DFT results

bond scission of adsorbed SiF(CH3)3 that gives Si(CH3)3* and F* on ruthenium (0001) by RPBE//rev-vdW-DF2 (remark: not checked against measurements) => reaction energy (each species adsorbed separately) 0.94 eV
reaction CH3OH* + Br* → CH3O* + HBr* on the Mo(111) surface by r²SCAN+rVV10//rev-vdW-DF2 (remark: not checked against measurements) => reaction energy (each species adsorbed separately) 1.53 eV